transition-state theory on optB88-vdW//r2SCAN+rVV10 run on amorphous SiO₂ with 4.1 OH/nm², reaction C4H7O2* + H* → C3H8 + CO2* at a full inhibitor layer of butanoic acid (bound by nPrCOOH + OH* → C4H7O2* + H2O; 3.4 per nm²), 1.45 nm² supercell (remark: r2SCAN+rVV10 missed its lab check on layers' densities and losses; a higher saddle may lie on the way; one patch of a glass that a learned potential made; the slab has a lower form; with estimated vibrations) finished: activation energy of the forward reaction from the local Arrhenius slope at 250 °C = 3.34 eV, log10 of the forward rate coefficient in s⁻¹ at 250 °C = -18.7, lg(k_rev/s⁻¹), T = 250 °C = 5.6
transition-state theory on rev-vdW-DF2//r2SCAN+rVV10 run on amorphous HfO₂ with 6.7 OH/nm², reaction C11H19O2* + H* → Hthd at a full inhibitor layer of 2,2,6,6-tetramethyl-3,5-heptanedione (enol) (bound by Hthd + OH* → C11H19O2* + H2O; 1.7 per nm²), 1.19 nm² supercell (remark: r2SCAN+rVV10 missed its lab check on layers' densities and losses; one patch of a glass that a learned potential made) finished: activation energy of the forward reaction from the local Arrhenius slope at 250 °C = 1.16 eV, log10 of the forward rate coefficient in s⁻¹ at 250 °C = 1.8, lg(k_rev/s⁻¹), T = 250 °C = 10.8, activation energy from the local Arrhenius slope for gaseous product desorption at 250 °C = 0.71 eV, log10 k in s⁻¹ for the product desorption step at 250 °C = 11.7
transition-state theory on optB88-vdW//r2SCAN+rVV10 run on amorphous Al₂O₃ with 7.2 OH/nm², reaction C6H5O* + H* → phenol at a full inhibitor layer of phenol (bound by phenol + OH* → C6H5O* + H2O; 3.6 per nm²), 1.11 nm² supercell (remark: r2SCAN+rVV10 missed its lab check on layers' densities and losses; one patch of a glass that a learned potential made; the slab has a lower form) finished: activation energy of the forward reaction from the local Arrhenius slope at 250 °C = 0.39 eV, log10 of the forward rate coefficient in s⁻¹ at 250 °C = 8.8, lg(k_rev/s⁻¹), T = 250 °C = 10.4, activation energy from the local Arrhenius slope for gaseous product desorption at 250 °C = 0.90 eV, log10 k in s⁻¹ for the product desorption step at 250 °C = 8.9